First-principles data

With r2SCAN+D3(BJ), we obtain for SnSiGe$_4$N$_8$ (#12) (remark: doubtful: it includes the strain energy of another functional's geometry) a mixing energy relative to SnGe$_2$N$_4$ and SiGe$_2$N$_4$ in the Imma structure of 35.25 meV/atom.